Crystal  Case  Method  Remark  ΔM<sub>spin</sub> of the FM slab upon adsorption [μB per molecule]
(0001) face of bare cobalt  ordered monolayer of the phosphonic acid C18H39O3P (R-PO(OH)2 → RPO3H* + ½ H2, R = octadecyl), 4.76 molecules per nm², 1 per cell  BEEF-vdW on rev-vdW-DF2 geometries  not checked against measurements; uncertain by about 0.2 μB  0.0